Crystal, Symmetry, Method, Result
Se8SnV4, No. 12, HSE06, theoretical E_g 0.00 eV
Ca6Ir2Au, Immm, r²SCAN, resistivity–mean free path product along the worst axis 41.4 ×10⁻¹⁶ Ω m²; current spin polarisation P 14 %